Compound & Symmetry & Case & Theory & Remark & Result \\
\hline
ScAlGe & Cmcm & (100) surface, 9.8 Å film & HSE06 & - & density of states within about 0.2 eV of the Fermi energy 0.333 states/eV per atom \\
M-type GdTaO4 & C2/c & Pb substituting for Ta, 1 in 4 & MS1 & doubtful: it includes the strain energy of another functional's geometry & substitutional energy 9.54 eV \\
YCu$_{4}$ (001) & I4/mmm & 8.9 Å slab & PBEsol & - & density of states within about 0.2 eV of the Fermi energy 0.561 states/eV per atom \\
ZrNi6Ge6 & P-31m & Ga substituting for Ge (site 2 of 3), 1 in 18 & LDA & doubtful: it includes the strain energy of another functional's geometry & substitutional energy -0.46 eV \\
SrAl12 & C2/m & Zn substituting for Al (site 3 of 3), 1 in 24 & BEEF-vdW & doubtful: it includes the strain energy of another functional's geometry & substitutional energy -0.02 eV \\
MgGa2GeO6 & C2/c & - & HSEsol & - & theoretical band gap E$_{g}$ 4.02 eV \\
TeO3 & P6322 & Nb substituting for Te, 1 in 12 & PBEsol & - & substitutional energy -5.07 eV \\
Zr2Ti3NbN6 & Pmm2 & neutral Zr vacancy (site 2 of 2), 48-atom cell, from the pure elements & r2SCAN & - & E$_{form}$ 3.14 eV \\
Sr2ZnO3 & C2/c & (001) surface, 5.9 Å film & HSE06 & - & theoretical band gap E$_{g}$ 3.18 eV \\
ScSbSe$_{2}$Te & Cm & free-standing 2D crystal, 2-layer slab & HISS+SOC & doubtful & ionization energy 4.15 eV \\
lithium nitrate (LiNO3) & C2/c, monoclinic & Cl incorporated on the O sublattice, 1 out of 18 & PBE0@PBE & - & theoretical widest DOS gap near the Fermi level E$_{F}$ 3.312 eV; theoretical energy separation between the highest filled and lowest empty states 3.312 eV; cell spin magnetic moment 1 μ_B; largest atomic spin magnetic moment 0.181 μ_B \\
α-CTa2 & P-3m1 & (11-20) surface, 4.6 Å film & r2SCAN & - & work function φ 3.63 eV \\
Ni$_{2}$Cu$_{4}$Al & R3m & - & r2SCAN & - & theoretical band gap E$_{g}$ 0.00 eV \\
Rh$_{2}$CoAl$_{3}$ (101) & P4/mmm & 11.1 Å slab & HSE06 & - & net magnetic moment μ 0.14 μ_B/atom \\
2H-tungsten ditelluride & - & Se$_{\mathrm{W}}$ center, 5.56% Se-doped & r2SCAN+rVV10 & - & cell parameter a 3.565 Å; c lattice constant 14.15 Å; mean dopant-site bond length (CN = 6) 2.748 Å; per-atom volume change ΔV/V$_{0}$ 1.060 % \\
Y2ScIn3Se6 & C2/m & (010) surface, 18.0 Å film & HSE06 & - & theoretical minimum direct band gap 1.432 eV \\